First-principles data

At the rev-vdW-DF2 level, H abstraction from CH3CH2OH* forming CH3CH2O* and H* on Mo(110) functionalized with 2.3 acac per nm² (1.75 nm² cell, acac: acetylacetonate) (remark: this method missed its lab check on clean surfaces' barriers; the layer has a lower arrangement that the search missed; the barrier may be too high, as the path starts above the reactants' lowest state; the clean surface's cell may differ in width) shows a transition-state energy relative to that on the clean surface, both referenced to the gas phase of 0.39 eV.
At the r²SCAN+rVV10//rev-vdW-DF2 level, the reaction chd* → cyclo[CH2CHCHCHCHCH]* + H* on Rh(111) precovered with 2.5 Me-amd per nm² (1.57 nm² cell, Me-amd: N,N'-dimethylacetamidinate, chd: 1,3-cyclohexadiene) (remark: the same calculation in rev-vdW-DF2 missed its lab check on clean surfaces' barriers; the slab's lower magnetic state isn't used; the clean surface's cell may differ in width; the clean surface's value is doubtful) shows a transition-state energy relative to that on the clean surface, both referenced to the gas phase of 0.57 eV.
According to RPBE//rev-vdW-DF2, the reaction Ir(MeCp)(chd)* → Ir(chd)* + (MeCp)* on Ir(111) precovered with 5.6 NH per nm² (1.61 nm² cell, chd: 1,3-cyclohexadiene) (remark: the layer has a lower arrangement that the search missed; the search may have missed a lower arrangement of the layer; the clean surface's value is doubtful; DFT didn't follow the whole path; it binds differently on the clean surface) has a transition-state energy relative to that on the clean surface, both referenced to the gas phase of 1.01 eV.
At the r²SCAN+rVV10//rev-vdW-DF2 level, the reaction Si2H6* → SiH3SiH2* + H* on Ni/Si-terminated NiSi(111) precovered with 0.6 iPr-dad per nm² (1.54 nm² cell, iPr-dad: 1,4-diisopropyl-1,4-diazabutadiene) (remark: the same calculation in rev-vdW-DF2 missed its lab check on clean surfaces' barriers; the clean surface's value is doubtful; the clean surface's cell may differ in width) shows a transition-state energy relative to that on the clean surface, both referenced to the gas phase of 0.10 eV.
According to r²SCAN+rVV10//rev-vdW-DF2, the reaction Ru(C2H5)Cp(CO)2* + O* → Ru(cyclo[CCHCHCHCH])(C2H5)(CO)2* + OH* on Ru(10-15) precovered with 5.9 O per nm² (periodic surface cell of 1.69 square nanometres) (remark: the same calculation in rev-vdW-DF2 missed its lab check on clean surfaces' barriers; the barrier may be far too high, as the path may not begin at the reactant's lowest pose; the layer rearranges into a higher form than its reference, and a lower one may exist; the search may have missed a lower arrangement of the layer; the clean surface's cell may differ in width) has a transition-state energy relative to that on the clean surface, both referenced to the gas phase of 2.51 eV.
At the r²SCAN+rVV10//rev-vdW-DF2 level, the reaction Ru(tmm)(CO)3* → Ru(CH2C(CH)CH2)(CO)3* + H* on Al-terminated RuAl(100) precovered with 22.3 Ru per nm² (1.61 nm² cell, tmm: trimethylenemethane) (remark: the same calculation in rev-vdW-DF2 missed its lab check on clean surfaces' barriers; the program warned about an electronic state; the search may have missed a lower arrangement of the layer; it binds differently on the clean surface) shows a transition-state energy relative to that on the clean surface, both referenced to the gas phase of -4.96 eV.
At the r²SCAN+rVV10//rev-vdW-DF2 level, the reaction Cu(P(CH3)3)(acac)* → Cu(P(CH3)3)* + acac* on Al-terminated θ-CuAl2(001) precovered with 15.9 Al per nm² (1.83 nm² cell, acac: acetylacetonate) (remark: the same calculation in rev-vdW-DF2 missed its lab check on clean surfaces' barriers; the saddle has no imaginary mode on a rigid slab; it binds differently on the clean surface; the clean surface's value is doubtful) shows a transition-state energy relative to that on the clean surface, both referenced to the gas phase of 0.75 eV.
According to r²SCAN+rVV10//rev-vdW-DF2, scission of SiH3N(CH3)2* into N(CH3)2* and SiH3* on Si-terminated TiSi2 (111) in the C54 structure, precovered with 10.3 Cl atoms per nm² (periodic surface cell of 1.36 square nanometres) (remark: the same calculation in rev-vdW-DF2 missed its lab check on clean surfaces' barriers; the layer has a lower arrangement that the search missed; the barrier may be too high, as the path starts above the reactants' lowest state; the surface itself rearranges; counts from the reactant's rearranged layer; the top may be too high, as its layer is in a higher form than the reactant's; may include a further rebuilding of the surface; DFT didn't follow the whole path; it binds differently on the clean surface; the clean surface's value is doubtful) has a transition-state energy relative to that on the clean surface, both referenced to the gas phase of 3.08 eV.
According to rev-vdW-DF2, the decomposition of SiH3N(CH3)2* to N(CH3)2* + SiH3* on Cp-covered Co/Si-terminated CoSi(100) at 1.9 Cp/nm² (periodic surface cell of 1.56 square nanometres) (remark: this method missed its lab check on clean surfaces' barriers; the clean surface's cell may differ in width) has a transition-state energy relative to that on the clean surface, both referenced to the gas phase of 0.27 eV.
According to optB88-vdW//rev-vdW-DF2, Si2H6* → SiH3SiH2* + H* on TaSi2(10-12), Si-terminated, 7.9 CH3 nm⁻² precoverage (periodic surface cell of 1.53 square nanometres) (remark: the same calculation in rev-vdW-DF2 missed its lab check on clean surfaces' barriers; the layer has a lower arrangement that the search missed; the layer rearranges into a higher form than its reference, and a lower one may exist; the barrier may be too low, as DFT didn't follow the whole path; it binds differently on the clean surface; the clean surface's value is doubtful) has a transition-state energy relative to that on the clean surface, both referenced to the gas phase of 1.08 eV.
According to rev-vdW-DF2, the reaction TaF* → Ta* + F* on Al-terminated Al3Ta(110) precovered with 8.6 F per nm² (1.4 nm² cell) (remark: this method missed its lab check on clean surfaces' barriers; the barrier may be too high, as the path starts above the reactants' lowest state; the saddle has no imaginary mode on a rigid slab; the surface itself rearranges; the layer rearranges into a higher form than its reference, and a lower one may exist) has a transition-state energy relative to that on the clean surface, both referenced to the gas phase of 1.81 eV.